Computed values

At the ωB97M-V//ωB97X-D3(BJ) level, gaseous Ta(O)Me (name: methyloxotantalum) (remark: spin-contaminated) shows a lowest-energy spin multiplicity of 1. At the PBE0-D3(BJ) on r²SCAN+rVV10 geometries level, one NH3 molecule in amorphous sp² network of BN (at one cell's bottleneck, in a ring of 7 B and 7 N atoms, centred 1.29 Å from the nearest atom of the undisturbed glass, closest contact N to B 1.45 Å) (remark: not checked against measurements; the glass is a bond-switching model; bonds of the glass change; for the intact gas, which may also react with the glass; a lower path may be missing) shows an energy barrier for permeation from the gas phase to the highest saddle point on the most favourable path through the glass of 2.74 eV and a percolation barrier for diffusion through the glass, measured from the deepest site of 4.24 eV.